We ran hybrid DFT (HSE06) on the Hf-Ga pair (Hf_Al–Ga_Al) in θ-Al2O3 in C2/m (in its lowest form at each charge) (remark: its two charges lie on unlike sites or axes; it may have changed its form; not checked against measurements) and found that its defect level E(+1/-1) − E_v, (001) biaxial strain of +2% is 5.371 eV.